{"formula": "YInTe₂", "sg": "#160", "xc": "r2SCAN", "remark": "doubtful: the gap is so narrow that the bands may be inverted", "CBM effective mass [m_0]": 0.40}
{"formula": "RbTlO2", "sg": "R-3m", "xc": "optB88-vdW", "CBM effective mass [m_0]": 0.27}
{"formula": "YAg₂CsCl₆", "sg": "#148", "xc": "TM", "CBM effective mass [m_0]": 0.47}
{"formula": "Be₆CdS₇", "sg": "#160", "xc": "r2SCAN", "CBM effective mass [m_0]": 0.42}
{"formula": "Cu₂Y₂Te₃S", "sg": "#8", "xc": "PBEsol", "remark": "doubtful: the gap is so narrow that the bands may be inverted", "CBM effective mass [m_0]": 0.44}
{"formula": "ZrGe₅N₈", "sg": "#166", "xc": "r2SCAN", "CBM effective mass [m_0]": 0.19}
{"formula": "TaHfScO₆", "sg": "#102", "xc": "BEEF-vdW", "remark": "doubtful", "CBM effective mass [m_0]": 1.58}
{"formula": "Sc₃RbK₂Se₆", "sg": "#8", "xc": "PBEsol", "remark": "doubtful", "CBM effective mass [m_0]": 0.73}